Computed values

| Formula | Symmetry | Functional | Result |
|---|---|---|---|
| NiPd6Zn2 | P42/mnm | DFT-r2SCAN | resistivity–mean free path product along the worst axis 19.6 ×10⁻¹⁶ Ω m²; spin polarization of the current 42 % |
| PuAg2K2Se4 | C2/m | DFT-HSE06 | calculated minimum direct energy gap 0.90 eV |
| Nd2PdGa12 | P4/nbm | DFT-r2SCAN | plasma frequency ω_p 3.67 eV; square root of the mean-square Fermi velocity 6.61 ×10⁵ m/s; interconnect figure of merit ρλ 28.0 ×10⁻¹⁶ Ω m²; lowest Drude plasma frequency 2.47 eV; maximum plasma frequency 4.14 eV; product of bulk resistivity and mean free path (ρ_0λ) along the optimal axis 23.0 ×10⁻¹⁶ Ω m² |
| SnAgCsCl6 | P312 | r²SCAN+rVV10 shifted to the HSE06 gap | ordinary-ray index of refraction at a wavelength of 589 nm 1.72; refractive index n in the crystallographic c direction at λ = 589 nm 1.70 |